Calculated properties

When BaPdSn₂Bi [I4mm] is calculated with r²SCAN, the formation energy is -0.6 eV/atom. We ran PBE on Th7In9 [Amm2] and found that its formation energy is -0.3 eV/atom. When AgMgVO₄ [Cmcm] is calculated with r²SCAN+rVV10, the formation energy is -2.2 eV/atom. When Na2HgO2 [I4/mmm] is calculated with r²SCAN, the formation energy is -1.2 eV/atom. We ran HSE06+D3 on KH [Fm-3m] and found that its formation energy is -0.3 eV/atom. Measurements on it find a formation enthalpy of -14 kcal/mol, or -0.304 eV/atom. We ran r²SCAN on TlCuHgSe₂ [Pnma] and found that its formation energy is -0.3 eV/atom. When ScZrZn₂ [Fm3̄m] is calculated with r²SCAN, the formation energy is -0.3 eV/atom. We ran PBEsol on Ca₂Pd₃Sb [R3̄m] and found that its formation energy is -0.8 eV/atom. When SrSb₂ [P2₁/m] is calculated with r²SCAN+rVV10, the formation energy is -0.8 eV/atom. When CaTl3 [Pm-3m] is calculated with r²SCAN, the formation energy is -0.3 eV/atom. We ran r²SCAN on SrPtRh₂O₆ [Cmmm] and found that its formation energy is -1.3 eV/atom. When Zr3AsSe3 [Cm] is calculated with r²SCAN, the formation energy is -1.4 eV/atom. When Hg3CdSe [P4/nmm] is calculated with r²SCAN+rVV10, the formation energy is -0.1 eV/atom. We ran r²SCAN on ReO3 [P6322] and found that its formation energy is -1.7 eV/atom. Experiment gives ReO3 (Pm-3m) a formation enthalpy of -147 kcal/mol, or -1.59 eV/atom (298 K). When TcSO₆F [P2₁/c] is calculated with r²SCAN+rVV10, the formation energy is -1.4 eV/atom. We ran r²SCAN+rVV10 on In₂Pb₄Sn [P1̄] and found that its formation energy is 0.0 eV/atom. We ran r²SCAN+rVV10 on LiVO3 [C2/m] and found that its formation energy is -2.5 eV/atom. When Mg₂Ir [I4/mmm] is calculated with r²SCAN, the formation energy is -0.4 eV/atom. We ran r²SCAN on Rh₄InAs₃ [Imm2] and found that its formation energy is -0.5 eV/atom. We ran PBEsol on LiNiRuGe [Pnma] and found that its formation energy is -0.3 eV/atom. We ran r²SCAN on SrYAl₂Si₂ [P6₃/mmc] and found that its formation energy is -0.5 eV/atom. We ran PBE on ScZnSi [P63/mmc] and found that its formation energy is -0.5 eV/atom. We ran r²SCAN+rVV10 on Ba₃SbCl₃ [Pm3̄m] and found that its formation energy is -2.3 eV/atom. We ran PBEsol on Li₃Ru₂CuSi₂ [P4̄m2] and found that its formation energy is -0.4 eV/atom.